Computed values

## near-interface Si vacancy in Si4O5N2/Si(001), 5.0 Å into the Si from interface 2, at a site bonded to 4 Si
HSE results
remark: one site in one model; one charge is only metastable; a nearby site is lower; a lower state of another sort isn't counted; this method missed its lab check; includes rebonding
vertical (Franck–Condon) transition level from charge state +1 to 0, above EV of Si: 0.43 eV
reorganization energy in the final charge state, q = +1 → 0: 0.63 eV
ΔQ (+1/0): 10.5 amu^½ Å

## loss of the cyclic C(CH2CH2)CHCHCHCH ligand from adsorbed Ru(cyclo-C(CH2CH2)CHCHCHCH) to the Ru(10-11) surface, leaving Ru*
rev-vdW-DF2 results
remark: this method puts whole depositions too far uphill
ΔE_rxn (species adsorbed separately): -0.20 eV

## F_O in amorphous In-Ga-Zn-O (In:Ga:Zn = 2:1:1), site: O, original bonds: O–Ga 1.86 Å, O–Ga 1.90 Å, O–In 2.05 Å
r²SCAN results
remark: a learned potential made the glass; not checked against measurements; one site in one model; includes a lasting rearrangement of the glass
trap depth Ec − Et (+/-): -0.44 eV

## layered hexagonal (held flat) ZnO with Mg on 75% of the cation sites, stress-free, one quasi-random Mg36Zn12O48 cell
r2SCAN+rVV10 results
mean net Bader charge of Mg: 1.74 e
mean net Bader charge of Zn: 1.29 e
mean net Bader charge of O: -1.63 e

## Al5W in P6322
RPBE + Boltzmann transport results
remark: the same calculation in r2SCAN missed its lab check
electron-phonon resistivity at 373 K along [100]: 14.1 μΩ-cm
ρph along the c axis at 373 K: 22.0 μΩ-cm
ρph,avg at 373 K (average over directions): 16.0 μΩ-cm

## Si0.75Ge0.25(001)-2×1 with Cl surface coverage, in-plane lattice constant fixed to that of Si (ε = −1.0%), reaction GeH4(g) + Cl* → H* + GeH3Cl(g) (exchange with a surface group; the two bonds swap partners) at a surface Si atom, periodic surface cell, 2.36 nm²
transition-state theory on ωB97M-V//r2SCAN+rVV10 with a CCSD(T) cluster correction results
remark: not checked against measurements; one random arrangement of the alloy
log10 of the rate in s⁻¹ per unoccupied site for gas-phase reactant at 1 Torr crossing the barrier at 400 °C: -9.4
log10 of the rate in s⁻¹ per unoccupied site for gas-phase reactant at 1 Torr crossing the barrier at 600 °C: -6.5
log10 of the rate in s⁻¹ per unoccupied site for gas-phase reactant at 1 Torr crossing the barrier at 800 °C: -4.6
log10 of the rate in s⁻¹ per unoccupied site for gas-phase reactant at 1 Torr crossing the barrier at 1000 °C: -3.3

## HCOOH* → CHOH* + O* on Rh(111) precovered with 6.0 CO/nm², cell cross-section 1.01 nm^2
optB88-vdW//rev-vdW-DF2 results
remark: the same calculation in rev-vdW-DF2 missed its lab check on clean surfaces' barriers
reaction barrier measured from the adsorbed reactant: 1.34 eV
reverse activation energy relative to the separately adsorbed products: 0.71 eV
Ea,app (from the gas-phase reactant): 0.28 eV

## La2C2Cl in C2/c, r2SCAN structure, axes b < c < a
r2SCAN with spin–orbit coupling + Boltzmann transport with a constant mean free path results
remark: the same calculation in r2SCAN missed its lab check; the mean Hall coefficient's sign depends on the scattering that is assumed; so anisotropic that a polycrystal's value can lie far from the mean; numerically unsure, as it hardly conducts in one direction
directional mean of the ordinary Hall coefficient for ωcτ ≪ 1 at 295 K (RH < 0 for electrons): 17.8 ×10⁻¹⁰ m³/C

## gas-phase reaction LaCl2(NEtMe) → LaCl2 + NEtMe
a collision-limit estimate on ωB97M-V//PBE0-D3(BJ) results
remark: not checked against measurements
log10 of the upper limit to the high-pressure-limit rate constant (s⁻¹) at 200 °C: -22.1
log10 of the upper limit to the high-pressure-limit rate constant (s⁻¹) at 300 °C: -14.9
log10 of the upper limit to the high-pressure-limit rate constant (s⁻¹) at 400 °C: -9.8

## CH3N(CH)CH2CH(CH3)O(ads) → CH3N(C)CH2CH(CH3)O(ads) + H(ads) on the Ni(111) surface
harmonic transition-state theory on optB88-vdW//rev-vdW-DF2 results
remark: the same calculation in rev-vdW-DF2 missed its lab check on barriers
log10 k_fwd (s⁻¹) at 200 °C: 12.5
log10 k_fwd (s⁻¹) at 300 °C: 12.6
log10 k_fwd (s⁻¹) at 400 °C: 12.7
300 °C reverse rate constant per site at unit coverages, log10(k/s⁻¹): 5.5

## a-InGaZnO4 at a low density of 4.75 g/cm³, defect-free, melt-quenched sample 6
r2SCAN ΔSCF results
remark: such values missed their lab check; a learned potential made the glass
Δ(ΔBE) vs. crystalline In2O3 (mean O 1s BE minus mean In 3d BE): 0.05 eV
change in the mean core-level separation Eb(O 1s) − Eb(Ga 2p) compared with the β-Ga2O3 crystal: -0.29 eV
Δ(ΔBE) vs. crystalline ZnO (mean O 1s BE minus mean Zn 2p BE): -0.30 eV

## clean (110) surface of tungsten, reaction Mo(NMe2)4 → C8H23MoN4* + H* (by C-H scission; Mo(NMe2)4 = tetrakis(dimethylamido)molybdenum) at a full inhibitor layer of bis(dimethylamino)dimethylsilane (bound by SiMe2(NMe2)2 → SiC4H12N* + C2H6N*; 1.3 per nm²), simulation cell cross-section 1.48 nm²
rev-vdW-DF2//r2SCAN+rVV10 results
remark: not checked against measurements
transition-state energy relative to the separated reactants: 1.13 eV
activation barrier from the adsorbed state: 1.70 eV
shift of the transition-state energy by the inhibitor, inhibited less uninhibited surface, each at its best site: 4.95 eV
reaction energy before product desorption, relative to the separated reactants: 0.35 eV